{"formula": "a free-standing (100) film of 6 cation layers cut from antipolar orthorhombic (Pbca) HfO2", "case": "indexed on a 10.0 × 5.2 × 5.0 Å cell, with 2 NH3 taken up on each face per 26 Å² cell", "xc": "r2SCAN+rVV10", "remark": "not checked against measurements; the bare film is only metastable; sensitive to the arrangement of H", "ionisation potential shift relative to the clean slab (measured from the bulk valence band maximum, averaged over the two faces) [eV]": -3.35}